Mg₃ScAlN₄ in C2/c, No. 15
functional: r2SCAN meta-GGA
formation energy: -1.34 eV/atom

CsRbRuO₄ in Pnma, No. 62
functional: r2SCAN meta-GGA
formation energy: -1.50 eV/atom

PtGeSe in Pmn2₁, No. 31
functional: r2SCAN+rVV10
formation energy: -0.59 eV/atom

BaCr₂RuO₆ in P1̄, No. 2
functional: r2SCAN+U
formation energy: -2.18 eV/atom

HfCoRhSn in F-43m
functional: r2SCAN meta-GGA
formation energy: -0.62 eV/atom

LuCr₂Zn₄ in I4/mmm, No. 139
functional: r2SCAN meta-GGA
formation energy: -0.24 eV/atom

Fe₃Ru₃Ag in Cm, No. 8
functional: r2SCAN meta-GGA
formation energy: 0.09 eV/atom

Er₂TiS₅ in C2/c, No. 15
functional: r2SCAN+rVV10
formation energy: -2.03 eV/atom

TiP₃N₆ in P2₁2₁2, No. 18
functional: r2SCAN+rVV10
formation energy: -0.73 eV/atom

Co₈Ga in I4/mmm, No. 139
functional: r2SCAN meta-GGA
formation energy: -0.02 eV/atom

Cu₈O₁₁ in Fdd2, No. 43
functional: r2SCAN meta-GGA
formation energy: -0.63 eV/atom

Co₂PtGe in I4̄m2, No. 119
functional: r2SCAN meta-GGA
formation energy: -0.06 eV/atom